r2SCAN+rVV10 run on H/Si(100)-(2×1) at 1 ML coverage (one H on each dimerized Si), band of the antisymmetric C-H stretch of CH3 bonded to Si (6 modes per cell) at the reacting site after the step Si-H* + SiMe3(NMe2) → Si-SiMe3* + HNMe2, in-plane cell area of 1.2 nm² (remark: not checked against measurements; this method's intensities are noisy on Si and Ge, and weak ones by twofold or more; the product may have lower forms) finished: infrared intensity I⊥ (per cell, field perpendicular to the surface plane) = 14 km/mol